## GaN, pair made of a vacancy on the Ga sublattice and a Sn atom occupying a Ga lattice site (V_Ga–Sn_Ga), charge -1, spin 1/2, about C1 symmetry, nucleus: Ga with 4 N at 1.95 Å, 3.48 Å from the atom with the most spin
HSE06 results
quadrupole coupling eQVzz/h of ⁶⁹Ga: 2.14 MHz
field-gradient asymmetry η: 0.63
net spin on the atom (in its Voronoi cell): -0.001 electrons
net p spin on the atom (in its PAW sphere): -0.001 electrons